Computed values

According to r2SCAN-L, B2 CoHf (Pm-3m, #221) has a density of states within about 0.4 eV of the Fermi level of 0.528 states/eV per atom, a spin polarisation near the Fermi level of 55.01 % and a largest spin moment on one atom of 1.226 μB.

At the DFT (LDA) level, Be4Se3O (P-43m) shows an electron effective mass of 0.43 electron masses.

According to DFT-PBEsol, LaCaNi4In2 (P-6m2, #187) has a volume of 19 Å³ per atom.

At the DFT-PBEsol level, LaNbSe4 (P2/c, #13) shows an electron effective mass of 1.06 electron masses.

According to DFT-HSE06, ordered HgS0.8Se0.2 (R3m, #160) has a formation energy of -0.3 eV per atom.

At the PBEsol+SOC level, AcZn2PN4 (I-42m, #121) shows an electron effective mass of 0.25 electron masses.

At the DFT-PBEsol level, ordered TiPdIn0.5Ga0.5 (P-6m2, #187) shows a calculated band gap of 0.0 eV.

At the PET-MAD-S 1.6 (machine-learned potential) level, Pt2Ni2CuRu3 (Fmmm, #69) (+2% biaxial strain in (001), no Poisson relaxation) shows an energy relative to the unstrained cell of 16.01 meV/atom and a mean in-plane stress, positive in tension of 9.355 GPa.

At the DFT-PBEsol level, CaMn2As2 (P-3m1, #164) (biaxial ε_∥ = +3%, (0001) plane) (remark: not the ground state) shows a density of states within about 0.2 eV of the Fermi level of 0.728 states/eV per atom, a spin polarisation near the Fermi level of -15.76 %, a largest spin moment on one atom of 2.454 μB, an energy relative to the unstrained cell of 14.52 meV/atom and a mean in-plane stress, positive in tension of 3.845 GPa.

At the DFT-PBEsol level, FrCsAt2 (P4/mmm, #123) shows a lowest optical phonon at the zone centre (negative if imaginary) of 30.06 cm⁻¹, a mean electronic relative permittivity of 3.969, a long-wavelength refractive index (mean over directions) of 1.992 and a birefringence (extraordinary less ordinary index) of 0.000.

At the DFT-PBEsol level, Y6SbAs3Se2 (C2) shows a volume of 24 Å³ per atom.

According to WC, AgAl7 (C2/m, #12) (with the lattice vectors of CuAl7) has a density of states within about 0.2 eV of the Fermi level of 0.362 states/eV per atom.

According to DFT (LDA), LiAgGeO3 (P2_12_12_1, #19) (remark: doubtful: it includes the strain energy of another functional's geometry) has a formation energy of -1.6 eV per atom.

At the r2SCAN+rVV10 level, CdCu6Si (P-6m2, #187) (remark: doubtful: it includes the strain energy of another functional's geometry) shows a formation energy of 0.0 eV per atom.

According to DFT-r2SCAN, LiRb2TeF (P4/mmm) has an electron effective mass of 0.35 electron masses.

According to DFT-PBEsol, Ni2Al (P-62m, #189) has a density of states within about 0.2 eV of the Fermi level of 0.652 states/eV per atom.

At the RS-DDH level, CsAcSSe (R3m, #160) shows a calculated band gap of 4.1 eV.

At the DFT-PBEsol level, WGe (P2_13, #198) (ε_[111] = -4.5%, uniaxial) (remark: without LO-TO splitting) shows a highest zone-center phonon of 322 cm⁻¹.

At the r2SCAN+SOC level, Mo2Pd5Ir (Amm2, #38) (strained +2.25% in shear between [100] and [001]) shows a density of states within about 0.2 eV of the Fermi level of 0.725 states/eV per atom, an energy relative to the unstrained cell of 1.754 meV/atom and a shear stress of 1.697 GPa.

According to MACE-MPA-0+D3(BJ) (machine-learned potential), ScGaO3 (Pcca) has a volume of 12 Å³ per atom.

According to r2SCAN+D3(BJ), SnAsSe (Pnna, #52) has a density of 5.163 g/cm³, a mean distance to the nearest neighbour of 2.513 Å, a lattice constant a of 5.437 Å, a lattice constant b of 10.85 Å, a lattice constant c of 11.89 Å and a mean distance from Sn to its 4 nearest neighbours of 2.600 Å.

According to vdW-DF3-opt2, CsKPb2O3 (C2, #5) has a volume of 24 Å³ per atom.

At the r2SCAN+SOC level, KMg4Sb3 (P4/mmm) shows a formation energy of -0.6 eV per atom.

According to optB88-vdW, In3Ge (I4/mmm) has a volume of 26 Å³ per atom.

According to M05-2X, Ba2ScBiO6 (R-3, #148) (biaxial ε_∥ = +1%, (0001) plane) has a calculated smallest direct gap of 6.821 eV.

According to r2SCANh, Ga3NP2 (P6_3mc, #186) has a calculated band gap of 0.2 eV.

According to DFT-HSE06, Nb3Cu2 (I4/mmm, #139) (with the lattice vectors of V3Cu2) has a density of states within about 0.2 eV of the Fermi level of 0.492 states/eV per atom.

At the DFT-HSE06 level, thallium arsenic selenide (R3m, #160) shows a calculated smallest direct gap of 0.837 eV. Experimentally, Tl3AsSe3 (R3m) has a band gap of 1.3 eV.

According to SevenNet-0 (machine-learned potential), Ti2CB (P-3m1) has a volume of 11 Å³ per atom.

According to DFT-r2SCAN, Ag3SbS2Se2 (C2, #5) has a lattice constant a of 13.09 Å, a lattice constant b of 5.904 Å, a lattice constant c of 5.965 Å, a density of 5.380 g/cm³, a mean distance to the nearest neighbour of 2.478 Å and a β of the conventional cell of 116.7 °.

At the MACE-MPA-0 (machine-learned potential) level, ZrMoZn6 (P4/mmm, #123) shows a lowest optical phonon at the zone centre (negative if imaginary) of -49.47 cm⁻¹.

According to DFT-r2SCAN, CuNb2Sb3 (P-4m2, #115) (ε_[001] = +1.5%, uniaxial) (remark: without LO-TO splitting) has a highest zone-center phonon of 218 cm⁻¹.